Simulation summary

## amorphous HfO2 between W(110) electrodes, O atom (bonded to 1 W at 1.98 Å and 3 Hf at 2.16 to 2.55 Å; 2.2 Å into the amorphous HfO2 from the electrode's outer plane) in a stack
LAK ΔSCF on r²SCAN geometries results
remark: atoms' shifts narrowly missed their lab check; one small model of the interface; the stack has a lower, rebuilt form; the oxide's binding energies are probably too high
O 1s CEBE (zero at E_F, scale calibrated to one measured line): 530.54 eV

## SrAg₂Si₂ (I4/mmm), crystal structure from r2SCAN
PBEsol + Boltzmann transport with a constant relaxation time results
remark: the same calculation in r2SCAN missed its lab check on Hall coefficients for a constant mean free path; a component's sign depends on the scattering that is assumed
low-field Hall coefficient R_0 for H ∥ a at T = 295 K: -0.876 ×10⁻¹⁰ m³/C
low-field ordinary Hall coefficient R_H at 295 K for B ∥ c: -0.343 ×10⁻¹⁰ m³/C
directional mean of the ordinary Hall coefficient for ω_cτ ≪ 1 at 295 K (R_H < 0 for electrons): -0.698 ×10⁻¹⁰ m³/C

## gaseous AlMe2(OtBu), name: (tert-butoxo)dimethylaluminium
ωB97X-D3(BJ) results
net atomic charge of aluminum in the Hirshfeld scheme: 0.60 e
Hirshfeld charge on each CH3 ligand: -0.19 e
Hirshfeld charge on the tert-butoxide ligand: -0.23 e

## [MoOCl₂(OH)₂(H₂O)]⁻(aq), distorted octahedron, spin multiplicity 2
ωB97M-V/SMD//B3LYP-D4 with no outer waters results
Mo–Cl Wiberg bond index (min): 0.53
WBI_max(Mo–Cl): 0.54
Wiberg index of the molybdenum–oxo bond: 1.88
lowest Mo–hydroxide bond order (Wiberg): 0.70
max Wiberg BO for Mo–hydroxo bonds: 0.72
Wiberg index of the molybdenum–water bond: 0.14